DFT results

[TM] orthorhombic Y₂IrNi (Amm2): calculated bandgap = 0.00 eV
[HSEsol+SOC] rhombohedral LaYPS (11-20) surface (R3m), film thickness 8.1 Å: calculated bandgap = 0.00 eV
[PBEsol+DMFT] monoclinic VCrCl₄I₂ (C2/m) (remark: not the ground state): calculated bandgap = 0.00 eV
[HSE12] SrBe2N2 (I4/mcm), (100) surface, 8.4 Å film: calculated bandgap = 2.93 eV
[r²SCAN] orthorhombic AuSnSb (001) surface (Pbca), film thickness 6.6 Å: calculated bandgap = 0.00 eV
[vdW-DF3-opt1] Ru₃Ga₂Al, (010) surface slab, ≈13-Å-thick layer, film plane {110} in the underlying cubic frame, outermost Ga exchanged for In: calculated bandgap = 0.00 eV
[HSE06] trigonal PdNiIn₃ (11-20) surface (P-3m1), film thickness 6.7 Å: calculated bandgap = 0.00 eV
[r²SCAN] trigonal Fe₂Co₃Ga (10-10) surface (P-3m1), film thickness 6.9 Å: calculated bandgap = 0.00 eV